First-principles data

Q: What does PBEsol ΔSCF on r2SCAN+rVV10 geometries give for an N atom (in C12H33N4Ti; bonded to 2 C and Ti; N-C 1.45 to 1.46 Å, N-Ti 1.90 Å; one of 2 alike) of reacted Ti(NEtMe)4 (turned into C12H33N4Ti (with H from the slab, on O)) on α-cristobalite SiO2(101) with 4.9 Q³ silanols/nm² (coverage 0.61 per nm²) (remark: its lab check passed, but had no case like this; other products may be lower)?
A: The core-level N 1s binding energy (from the vacuum level of the adsorbate-free surface, calibrated to one measured line) is 403.07 eV.

Task: estimate the PBEsol ΔSCF on r2SCAN+rVV10 geometries result for an N atom (in H7HfIN3Si; bonded to 2 H and Hf; accepting an H bond from N; one of 2 alike) of the adsorbed product of the step Hf-N-H* + SiH2I2 → Hf-N-SiH2I* + HI (earlier: HfCl4 binds at N-H and loses Cl as HCl, then NH3 replaces the grafted group's Cl with NH2, releasing HCl (three times)) on (0001) surface of β-Si3N4 with NH2 and NH coverages of 6.0 and 6.0 nm⁻² (coverage 0.67 per nm²) (remark: its lab check passed, but had no case like this; the product may have lower forms).
Answer: core-level N 1s binding energy (from the vacuum level of the adsorbate-free surface, calibrated to one measured line) 400.87 eV and core-level N 1s binding-energy shift (relative to the substrate's own line) 0.32 eV